Calculated properties

BaVF₆ (R3̄m, No. 166)
functional: DFT (PBEsol)
lowest zone-center optical phonon frequency (negative if imaginary): 17.61 cm⁻¹

LiAuH₂ (R3̄m, No. 166)
functional: DFT (PBEsol)
lowest zone-center optical phonon frequency (negative if imaginary): 238.8 cm⁻¹

Mg₂Cd₃S₃Se₂ (R3m, No. 160), -3% isotropic strain within the (0001) plane
functional: PET-MAD-S 1.6+D3(BJ) (machine-learned potential)
lowest zone-center optical phonon frequency (negative if imaginary): 22.88 cm⁻¹

Cu₆MgAl (Fm3̄m, No. 225)
functional: PET-OMat-S (machine-learned potential)
lowest zone-center optical phonon frequency (negative if imaginary): 98.31 cm⁻¹

MgIn2HfO6 (R3), -4.5% uniaxial strain along [11-20]
functional: HSE06 hybrid DFT
lowest zone-center optical phonon frequency (negative if imaginary): 121.5 cm⁻¹

Zn₃RhGa₂ (Immm, No. 71)
functional: HSE06 hybrid DFT
lowest zone-center optical phonon frequency (negative if imaginary): 47.45 cm⁻¹

LiCd₂GaS₄ (I4̄2m, No. 121)
functional: HSE06 hybrid DFT
lowest zone-center optical phonon frequency (negative if imaginary): 69.07 cm⁻¹

MnCo (Pmma, No. 51)
functional: SOGGA
lowest zone-center optical phonon frequency (negative if imaginary): 162.6 cm⁻¹

CaCo2O6 (P-31m), on the lattice of CaIr2O6
functional: MACE-MPA-0 (machine-learned potential)
lowest zone-center optical phonon frequency (negative if imaginary): -188.8 cm⁻¹

Al₃B₂As₅ (R3m, No. 160), -1.2% isotropic strain within the (101̄0) plane
functional: HSE06 hybrid DFT
lowest zone-center optical phonon frequency (negative if imaginary): 52.90 cm⁻¹

triberyllium diphosphide (Be₃P₂) (P6₃/mmc, No. 194)
functional: DFT (PBEsol)
lowest zone-center optical phonon frequency (negative if imaginary): -299.1 cm⁻¹
mean high-frequency relative permittivity: 10.67
orientationally averaged refractive index in the long-wavelength limit: 3.266
double refraction (ne − no): 0.389

TaRuCo (P6₃/mmc, No. 194), uniaxially strained by -1.5% along [0001]
functional: DFT (PBEsol)
lowest zone-center optical phonon frequency (negative if imaginary): 89.37 cm⁻¹

rhombohedral potassium metaniobate, uniaxially strained by +1.5% along [11̄00]
functional: DFT (PBEsol)
lowest zone-center optical phonon frequency (negative if imaginary): 145.4 cm⁻¹
mean high-frequency relative permittivity: 5.495
orientationally averaged refractive index in the long-wavelength limit: 2.344
lab value: unstrained KNbO3 (Amm2): electronic permittivity 4.69, refractive index 2.21 (single crystal)

delafossite silver aluminium oxide (R3̄m, No. 166), [0001]–[112̄0] shear strain: +1.5%
functional: SG4
lowest zone-center optical phonon frequency (negative if imaginary): 95.89 cm⁻¹
mean high-frequency relative permittivity: 5.991
orientationally averaged refractive index in the long-wavelength limit: 2.448

TaMoVCrC2 (P4mm), +2% uniaxial strain along [110]
functional: HSE06 hybrid DFT
lowest zone-center optical phonon frequency (negative if imaginary): 146.5 cm⁻¹

chalcopyrite AgAlSe2 (I-42d)
functional: r2SCAN meta-GGA
lowest zone-center optical phonon frequency (negative if imaginary): 27.74 cm⁻¹
lattice thermal conductivity in the c direction at 300 K: 0.813 W m-1 K-1

c-boron nitride, uniaxially strained by -0.5% along [111]
functional: DFT (PBEsol)
lowest zone-center optical phonon frequency (negative if imaginary): 1048 cm⁻¹
average κL at 300 K: 900.7 W m-1 K-1
κph(300 K) perpendicular to the c axis: 890.3 W m-1 K-1
lattice thermal conductivity in the c direction at 300 K: 921.6 W m-1 K-1
lattice thermal conductivity (κxx + κyy + κzz)/3 at 300 K with one isotope per element: 1888 W m-1 K-1
lab value: unstrained BN (cubic, F-43m): thermal conductivity 760 W/(m K) (300 K), thermal conductivity 6 W/(cm K) (300 K); unstrained BN (zinc blende, F-43m): thermal conductivity 7.4 W/(cm K) (300 K, highest experimentally achieved)

LaRh₂Si₂N (I4/mmm, No. 139), +1.5% isotropic strain within the (100) plane
functional: PET-OMAD-S (machine-learned potential)
lowest zone-center optical phonon frequency (negative if imaginary): 84.44 cm⁻¹

LuRuIrGa₂ (I4̄m2, No. 119)
functional: DFT (PBEsol)
lowest zone-center optical phonon frequency (negative if imaginary): 31.93 cm⁻¹

HfIrSn (F4̄3m, No. 216)
functional: HSE06 hybrid DFT
lowest zone-center optical phonon frequency (negative if imaginary): 128.7 cm⁻¹

BaSr₂CaTe₄ (P2/m, No. 10), -0.5% isotropic strain within the (100) plane
functional: r2SCAN meta-GGA
lowest zone-center optical phonon frequency (negative if imaginary): 48.60 cm⁻¹
mean high-frequency relative permittivity: 5.501
orientationally averaged refractive index in the long-wavelength limit: 2.345

CaPdPtGa₂ (I4̄m2, No. 119)
functional: DFT (PBEsol)
lowest zone-center optical phonon frequency (negative if imaginary): 110.0 cm⁻¹
ρab (phonon-limited, 300 K): 22.36 micro-ohm cm
ρph(300 K) along c: 14.34 micro-ohm cm
electron-phonon coupling constant λ: 0.344
electron mean free path at 300 K: 8.500 nm

YRuGe₃ (I4mm, No. 107)
functional: PET-MAD-S 1.6 (machine-learned potential)
lowest zone-center optical phonon frequency (negative if imaginary): 89.01 cm⁻¹

Ba₂ZrPbO₆ (Fm3̄m, No. 225), uniaxially strained by -1% along [111]
functional: r2SCAN meta-GGA
lowest zone-center optical phonon frequency (negative if imaginary): -83.73 cm⁻¹
mean high-frequency relative permittivity: 4.720
orientationally averaged refractive index in the long-wavelength limit: 2.172
double refraction (ne − no): -0.009